monoclinic ZrO2 (space group No. 14), H interstitial adjacent to the H interstitial, defect charge 0, C1 point symmetry
functional: RPBE at r2SCAN's lattice
bond length r(H–H) in the defect center: 0.749 angstrom

surface dissociation step AlI4* + * → AlI3* + I* on Al/Sc-terminated Al3Sc(111)
functional: harmonic transition-state theory on r2SCAN+rVV10//rev-vdW-DF2
remark: the same calculation in rev-vdW-DF2 missed its lab check on barriers; further bonds break past the saddle
200 °C forward rate constant, log10(k/s⁻¹): 10.1
300 °C forward rate constant, log10(k/s⁻¹): 10.5
400 °C forward rate constant, log10(k/s⁻¹): 10.8
log₁₀(k_−1/s⁻¹), reverse step, per site with θ = 1 for each reacting adsorbate, T = 300 °C: 0.7

oxygen vacancy in amorphous In–Ga–O (In:Ga = 2:1), S8 (180-atom structural model)
functional: HSE06 (relaxed in HSE06)
remark: a learned potential made the glass; not checked against measurements; the RPA puts such levels lower in energy
trap depth below EC of the (+2/0) level, with the energetically preferred site taken for each charge: -0.59 eV

vacuum-separated Hf0.5Zr0.5O2 (001) slab containing 6 cation planes and constructed from the non-centrosymmetric orthorhombic structure (space group Pca2_1), polar axis: c, cation order: alternating Hf/Zr planes, cell: 1×2 (53 Å²), adsorbates per cell: 2 OH⁻ (positive face) and 2 H⁺ (negative face)
functional: r2SCAN+rVV10
remark: not checked against measurements
mean bond length ⟨d⟩ between OH and its 2 cation neighbours on the face with positive bound charge: 2.21 angstrom
mean net charge from Bader analysis of OH with 2 cation neighbours on the polarisation's positive face: -0.69 e

gas-phase reaction Y(dmamp)3 → Y(dmamp)2 + dmamp, dmamp: 1-dimethylamino-2-methyl-2-propoxo
functional: ωB97M-V//PBE0-D3(BJ)
remark: not checked against measurements; the functionals disagree widely
bond dissociation enthalpy at 298 K: 552.1 kJ/mol
Gibbs free energy change of the reaction at 298 K and 1 bar: 484 kJ/mol
Gibbs free energy change of the reaction at 500 K and 1 bar: 435 kJ/mol
Gibbs free energy change of the reaction at 700 K and 1 bar: 387 kJ/mol

beta-Si3N4, N-site vacancy, 3-coordinate N site, mean N–Si bond length 1.74 Å, spin-only moments 1 μB (charge -2) and 0 μB (charge -3)
functional: HISS
remark: a lower electronic state was found; such values missed their lab check
vertical absorption energy for exciting an electron from the defect at charge -3 to the conduction band: 1.68 eV
vertical emission energy for radiative capture of a hole by the defect in charge state -3: 4.94 eV

Si-Si cleavage step of SiGe etching by aqueous HF (modeled with the SiH(GeH3)2-SiH3 cluster), 3 extra explicit H2O, [etchant] = 1 M, direct route, no adduct
functional: r2SCAN-D4/SMD//B3LYP-D4
remark: this method missed its lab check
Gibbs energy of activation at 25 °C taken as the largest increase from the reactants or any preceding minimum: 122.1 kJ/mol
log10 of the per-bond transition state theory rate in s⁻¹ at 25 °C in 1 M etchant: -8.6

Nb on V(100) in pseudomorphic registry
functional: r2SCAN+rVV10
remark: this method missed its lab check on wetting; the slab's magnetism may be an artefact
layer 1 addition energy per atom, relative to the equilibrium bulk metal (negative: wets): -0.11 eV
differential formation energy per atom of monolayer 2 (reference: unstrained bulk metal): 0.46 eV
differential formation energy per atom of monolayer 3 (reference: unstrained bulk metal): 0.19 eV
Δγ = (EML/sub − E_sub − N E_bulk)/A: -0.20 J/m^2
monolayer binding energy per adatom, relative to atoms in vacuum, for the first ML (> 0 if bound): 6.87 eV
E_buried − E_overlayer per film atom, for the first monolayer under the top substrate layer: 0.47 eV

Si dangling bond (backed by two Ge and one Si) with added NH2 near the interface of HfO2/SiO2 on Si0.75Ge0.25(001) strained to Si, depth 0.6 Å in Si0.75Ge0.25, interface 4 = lower (001) Si0.75Ge0.25 face meeting SiO2
functional: DFT (r2SCAN)
remark: one site in one model; the site was built around H, so may be tight; a lower structure may be missing; the passivant also bonds to other atoms; not checked against measurements
dissociation energy into the defect plus a free NH2 radical (positive if bound), charge 0 conserved: 3.26 eV
binding energy (positive if bound) relative to a free NH2 radical (Fermi level at the VBM of Si0.75Ge0.25): 3.26 eV
binding energy (positive if bound) relative to a free NH2 radical (Fermi level at mid-gap of Si0.75Ge0.25): 3.25 eV
binding energy (positive if bound) relative to a free NH2 radical (Fermi level at the CBM of Si0.75Ge0.25): 2.97 eV

H atom transfer from adsorbed Si2H6 to the Si-terminated (112) surface of tetragonal WSi2, leaving SiH3SiH2*
functional: r2SCAN+rVV10//rev-vdW-DF2
remark: the same calculation in rev-vdW-DF2 missed its lab check
intrinsic activation energy of the surface step, from the adsorbed reactant: 0.30 eV
transition-state energy relative to the gas-phase reactant: -0.08 eV

gas-phase reaction Zr(OMe)3(OiPr) → Zr(OMe)3 + OiPr
functional: ωB97M(2)//PBE0-D3(BJ)
remark: not checked against measurements
bond dissociation enthalpy at 298 K: 477.7 kJ/mol

wurtzite GaN with In on 8.33% of the cation sites, (0001) film at +3% biaxial strain, one quasi-random Ga44In4N48 cell
functional: DFT-LDA
remark: not checked against measurements
static dielectric constant in the c-plane, strain-clamped: 11.09
static relative permittivity εr along c at constant strain: 11.53

conversion of Al(CH3CH(CH2)CH3)2 and Ta(CH3)3Cl2 into Al(CH3CH(CH2)CH3)2Cl and Ta(CH3)3Cl (all adsorbed) on the aluminum-terminated (110) face of Al3Ta
functional: harmonic transition-state theory on RPBE//rev-vdW-DF2
remark: a pose with a barely broken bond is lower; further bonds break past the saddle
log₁₀(k_−1/s⁻¹), reverse step, per site with θ = 1 for each reacting adsorbate, T = 300 °C: -1.6

gas-phase reaction AlF3 → AlF2 + F
functional: a collision-limit estimate on PBE0-D3(BJ)
remark: not checked against measurements
log10 of the upper-bound first-order rate constant (s⁻¹) in the high-pressure limit at 200 °C: -50.4
log10 of the upper-bound first-order rate constant (s⁻¹) in the high-pressure limit at 300 °C: -38.5
log10 of the upper-bound first-order rate constant (s⁻¹) in the high-pressure limit at 400 °C: -30.2

amorphous Si2N2O surface terminated with 1.7 NH2, 3.4 OH and 3.4 NH groups per nm², band of the Si-N stretch of NH2 bonded to Si (mixed with the motion of the slab's own bonds; antisymmetric Si-N stretch of NH bonded to two Si; 3 modes per cell), 1.2 nm² surface cell
functional: DFT (PBEsol)
remark: not checked against measurements; one small patch, and a learned potential made the glass
IR intensity per cell with the field normal to the surface: 53 km/mol

Si3Ge (P-4m2) with a substitutional Bi concentration of 7.5×10²⁰/cm³ (6.25% of Ge lattice sites), non-SOC calculation, ordered alloy host at its undoped r2SCAN lattice constants, periodic neutral impurity array
functional: LAK on r2SCAN geometries
remark: not checked against measurements
electron–dopant scattering potential (rms matrix element × cell volume) for states 0.57 Å⁻¹ apart and 0.21 eV from the band edge: 57 eV Å³

substitutional O on the N site at the 180° domain wall lying in the (10-10) plane of wurtzite AlN, IDB*-type zigzag wall, +4% biaxial c-plane strain, defect charge +1, wall area per defect 94 Å², migration under a flat-wall constraint
functional: r2SCAN+rVV10
remark: not checked against measurements; uncorrected for its images' field, which can attract the wall
Ea for the wall step through the defect, easier direction: 1.870 eV
energy barrier for the domain wall to step through the defect in the harder direction: 2.018 eV
overall energy barrier for the domain wall to pass the defect, easier direction: 2.108 eV
overall barrier to wall passage through the defect, higher-barrier direction: 2.114 eV

polar orthorhombic (Pca21) Hf0.5Zr0.5O2 with Ca on 3.12% of the cation sites and compensating vacancies on 1.56% of the O sites, (001) growth plane, +1% biaxial strain, disorder represented by a single quasi-random Zr16Hf15CaO63 supercell
functional: DFT (PBEsol)
remark: not checked against measurements
unit-cell parameter a: 5.297 angstrom
b-axis lattice parameter: 5.089 angstrom
lattice parameter c: 5.044 angstrom

gaseous [Cu(iPr-amd)]2, name: (N,N'-diisopropylacetamidinato)copper dimer
functional: ωB97X-D3(BJ)
d(Cu–Cu): 2.441 angstrom
smallest Cu–N separation: 1.905 angstrom

hexagonal wurtzite ZnO, (0001) film, εxx = εyy = -1%
functional: DFT-LDA
remark: not checked against measurements
electromechanical coupling coefficient k_t²: 6.0 %

Mg/O co-substituted wurtzite Al0.75Sc0.25N (4.17% of cation sites Mg, 4.17% of anion sites O), unstressed, disorder represented by a single Al34Sc12Mg2N46O2 quasirandom cell
functional: r2SCAN+rVV10
effective coordination of N atoms: 3.8
mean interatomic distance from N to its bonded neighbors: 1.931 angstrom
effective coordination of O atoms: 3.7
mean interatomic distance from O to its bonded neighbors: 1.959 angstrom

free-standing monolayer 1H-MoS2 with two S vacancies, one in each face and as close as they can be, in a periodic sheet of 79 atoms
functional: r2SCAN+rVV10
total m_spin: 0.00 μB
radius of the widest straight channel through the sheet (to the nuclei): 1.73 Å
largest displacement of an atom as the defect relaxes: 0.19 Å

Rh (space group No. 225), freestanding 0.44 nm (111) film, 2 monolayers
functional: PBEsol on rescaled r2SCAN geometries
remark: the relaxation wasn't fully converged
g(EF), electronic density of states per atom at the Fermi level: 1.72 states/(eV atom)

4H-SiC, P-for-C substitution adjacent to a Si-site vacancy, on the hexagonal site of C and the quasi-cubic site of Si, magnetic moment 1 μB at charge -2 and 0 μB at charge -3, metastable configuration at charge -3
functional: DD-r2SCAN
remark: the same atoms are lower as another defect; such values missed their lab check
reorganisation energy λ for q = -2, starting at the q = -3 equilibrium geometry: 0.32 eV
Huang–Rhys factor for lattice relaxation after the charge-state change -3 → -2, evaluated in charge state -2: 6.5
effective mode energy in charge state -2, one-dimensional -2/-3 configuration coordinate: 40 meV
reorganisation energy λ for q = -3, starting at the q = -2 equilibrium geometry: 0.35 eV
Huang–Rhys factor for lattice relaxation after the charge-state change -2 → -3, evaluated in charge state -3: 6.7
effective mode energy in charge state -3, one-dimensional -2/-3 configuration coordinate: 44 meV

Al/Ir-terminated IrAl(110) with adsorbed IrF4
functional: rev-vdW-DF2
change in zero-point vibrational energy (ZPVE) upon adsorption: 0.02 eV
net QTAIM charge on the adsorbate: -2.05 e
adsorption-induced work function change at a coverage of one adsorbate per 1.02 nm²: 0.20 eV
top harmonic vibrational frequency of the adsorbed species: 429 cm^-1

the aqueous cleavage of the Ga-N bond of Ga(OH)2(H2O)-NHGa(OH)2(H2O) (a cluster model of GaN) by HF2⁻ with NH4⁺, 3 further explicit waters, etchant at 1 mol/L, its parts already together, a path on which the metal first binds the new group
functional: r2SCAN-D4/SMD//B3LYP-D4
remark: this method missed its lab check; includes the metal's uptake of water; the metal may hold too few waters; forms with a further bridge, which can be much lower, were left out
reactant-complex free energy at 25 °C, referenced to the free reactants: -21.0 kJ/mol
free energy of the Ga–F bond-forming transition state TS1 relative to the isolated reactants at 25 °C: -0.1 kJ/mol
Gibbs free energy of the first intermediate (bond intact, new non-water ligand on the metal) relative to the separated reactants at 25 °C: -30.9 kJ/mol
Gibbs energy of the Ga–F bond-forming transition state (TS2) at 25 °C measured from the reactants at infinite separation: -9.6 kJ/mol
free energy of intermediate 2, with the bond unbroken and a new non-aqua ligand on the metal centre, relative to the isolated reactants at 25 °C: -45.1 kJ/mol
TS3 free energy vs. free reactants (Ga-N bond rupture, 25 °C): 8.0 kJ/mol

a-In–Ga–Zn–O with cation ratio In:Ga:Zn = 2:2:1, O atom (bonded to 1 In and 2 Ga; 3.85 Å from the defect) at interstitial H (charge +1; as a hydroxyl; nearest metals Ga at 2.2 Å, Ga at 2.5 Å, Ga at 2.7 Å, In at 2.8 Å and Ga at 3.3 Å)
functional: HSE06 on r2SCAN geometries
remark: such values missed their lab check; a learned potential made the glass
¹⁷O QCC (C_Q): 5.59 MHz

the transition state of the gas-phase ligand exchange MoH2Cp2 + Al(C2H5)3 → MoH(C2H5)Cp2 + AlH(C2H5)2, singlet path
functional: ωB97X-D3(BJ)
Mo-H distance (breaking bond): 2.54 angstrom
Mo-H Mayer bond order (breaking bond): 0.20
Al-C distance (breaking bond): 2.08 angstrom
Al-C Mayer bond order (breaking bond): 0.77
bond-forming Mo···C distance: 3.00 angstrom
Mayer bond order of the forming Mo-C bond: 0.26

clean Cu(111), ordered monolayer of the thiol C11H22S (R-SH → RS* + ½ H2, R = undec-10-enyl)
functional: optB88-vdW on rev-vdW-DF2 geometries
remark: not checked against measurements; without the metal adatoms that real thiolates bind; a small difference, which magnifies errors
reaction energy per additional molecule as coverage goes from 3.64 to 4.55 nm⁻² (negative if favourable): -2.3 eV
reaction energy per additional molecule as coverage goes from 4.55 to 5.21 nm⁻² (negative if favourable): -2.2 eV

the gas-phase ion-pair formation e⁻ + butyrolactone → C4H5O2⁺ (SMILES O=C1[CH]CCO1) (rearranged) + H⁻ + e⁻, parent molecule: γ-butyrolactone
functional: r2SCAN-D4//ωB97X-D3(BJ)
remark: not checked against measurements
thermochemical reaction threshold ΔE(0 K): 11.56 eV

gas-phase dissociative ionization e⁻ + SbMe2(iPr) → SbMe2 + iPr⁺ + 2 e⁻
functional: r2SCAN-D4//ωB97X-D3(BJ)
remark: not checked against measurements
thermochemical reaction threshold ΔE(0 K): 9.40 eV

reaction AlH3(N(CH3)3)(g) + IrF6(g) → Ir(s) + AlF3(g) + N(CH3)3(g) + 3 HF(g)
functional: ωB97M-V with measured sublimation enthalpies
remark: this method missed its lab check
ΔH(298 K) of reaction: -11.17 eV